{"formula": "hexagonal C (0001) on top of trigonal La2O3 (0001)", "xc": "r2SCAN+rVV10", "remark": "this method failed a lab check: work of separation", "work of separation [J/m²]": 0.36}
{"formula": "NaCl-type ThGe (100) on top of hexagonal C (0001)", "xc": "r2SCAN+rVV10", "work of separation [J/m²]": 0.42, "shortest distance across [Å]": 3.65, "contact potential [eV]": -0.46}
{"formula": "Fm-3m SnTe(100) on Pbcn AlTaO4(001)", "xc": "r2SCAN+rVV10", "work of separation [J/m²]": 0.46, "shortest distance across [Å]": 2.40, "interface dipole [eV]": -0.31}
{"formula": "tetragonal AlInP2 (112) [zincblende (110)] on top of MoSi2-type OsAl2 (001)", "xc": "r2SCAN+rVV10", "work of separation [J/m²]": 1.67, "shortest distance across [Å]": 2.37, "interface dipole [eV]": 1.58}
{"formula": "tetragonal TiSb2 (101) on top of cubic GaAs (110)", "xc": "r2SCAN+rVV10", "remark": "this method failed a lab check: work of separation", "work of separation [J/m²]": 0.97}
{"formula": "tetragonal VNi3 (001) on top of HfO2 (001) [Pbca]", "xc": "r2SCAN+rVV10", "remark": "this method failed a lab check: work of separation", "work of separation [J/m²]": 3.07}
{"formula": "orthorhombic FeAl3Si2 (001) on top of orthorhombic BiInO3 (110)", "xc": "r2SCAN+rVV10", "remark": "this method failed a lab check: work of separation", "work of separation [J/m²]": 3.17}
{"formula": "GaSe (0001) [P63/mmc] on top of rhombohedral MoS2 (0001)", "xc": "r2SCAN+rVV10", "work of separation [J/m²]": 0.26, "shortest distance across [Å]": 3.54, "interface dipole [eV]": -0.07}
{"formula": "P63/mmc WSe2(0001) on C2/c Ta2O5(100)", "xc": "r2SCAN+rVV10", "work of separation [J/m²]": 0.40, "shortest distance across [Å]": 3.08, "interface dipole [eV]": -0.15}
{"formula": "hexagonal Pm (0001) on top of orthorhombic SrSn (001)", "xc": "r2SCAN+rVV10", "work of separation [J/m²]": 1.54, "shortest distance across [Å]": 3.14, "contact potential [eV]": -0.08}
{"formula": "body-centered tetragonal In (101) on top of monoclinic As2S3 (010)", "xc": "r2SCAN+rVV10", "remark": "this method failed a lab check: work of separation", "work of separation [J/m²]": 0.38}
{"formula": "Pnma SrTa2O6(100) on Pnma YScO3(001)", "xc": "r2SCAN+rVV10", "work of separation [J/m²]": 2.67, "shortest distance across [Å]": 2.05, "interface dipole [eV]": 0.63}
{"formula": "Pt (111)–Sn-terminated orthorhombic perovskite-structured CaSnO3 (010) interface", "xc": "r2SCAN+rVV10", "remark": "this method failed a lab check: a work of adhesion's change between two substrates", "work of separation [J/m²]": 1.93, "work of adhesion (at most twice the metal's surface energy) [J/m²]": 1.93, "contact angle [degrees]": 95}
{"formula": "hexagonal Mo2GaC (10-12) on top of tetragonal BaNb4O6 (001)", "xc": "r2SCAN+rVV10", "work of separation [J/m²]": 1.84, "shortest distance across [Å]": 2.03, "contact potential [eV]": 0.90}
{"formula": "RuAl(110) on SrO(001) (rock salt structure)", "xc": "r2SCAN+rVV10", "remark": "this method failed a lab check: a work of adhesion's change between two substrates", "work of separation [J/m²]": 1.17, "work of adhesion (at most twice the metal's surface energy) [J/m²]": 1.17, "contact angle [degrees]": 125}
{"formula": "cubic TiW (111) [bcc (111)] on top of hexagonal Zr (0001)", "xc": "r2SCAN+rVV10", "work of separation [J/m²]": 4.18, "shortest distance across [Å]": 2.68, "contact potential [eV]": -0.19}
{"formula": "cubic ZnSe (110) on top of cubic ScAuSn (110)", "xc": "r2SCAN+rVV10", "work of separation [J/m²]": 1.13, "shortest distance across [Å]": 2.48, "interface dipole [eV]": 0.19}
{"formula": "rhombohedral GeTe (11-20) on top of cubic La2Hf2O7 (110)", "xc": "r2SCAN+rVV10", "work of separation [J/m²]": 0.51, "shortest distance across [Å]": 1.84, "interface dipole [eV]": 1.12}
{"formula": "tetragonal Ti5Se4 (110) on top of orthorhombic GeS (100)", "xc": "r2SCAN+rVV10", "remark": "this method failed a lab check: work of separation", "work of separation [J/m²]": 0.57}
{"formula": "hexagonal Nb5N6 (0001) on top of orthorhombic ScGe2 (010)", "xc": "r2SCAN+rVV10", "work of separation [J/m²]": 2.55, "shortest distance across [Å]": 2.73, "contact potential [eV]": -1.66}
{"formula": "C2/m MgV2O6(10-1) on Pnma GeS(100)", "xc": "r2SCAN+rVV10", "work of separation [J/m²]": 0.47, "shortest distance across [Å]": 2.78, "interface dipole [eV]": 0.36}
{"formula": "Au (001)–La-terminated X1 oxyorthosilicate-structured La2SiO5 (010) interface", "xc": "r2SCAN+rVV10", "remark": "this method failed a lab check: a work of adhesion's change between two substrates", "work of separation [J/m²]": 0.79, "work of adhesion (at most twice the metal's surface energy) [J/m²]": 0.79, "contact angle [degrees]": 115}
{"formula": "orthorhombic CsCuO (110) on top of chalcopyrite AgAlTe2 (101)", "xc": "r2SCAN+rVV10", "work of separation [J/m²]": 0.38, "shortest distance across [Å]": 2.19, "interface dipole [eV]": -1.72}
{"formula": "L12 Ni3Si (110) on top of TaN (10-11) [P-62m]", "xc": "r2SCAN+rVV10", "work of separation [J/m²]": 3.92, "shortest distance across [Å]": 1.82, "contact potential [eV]": 0.44}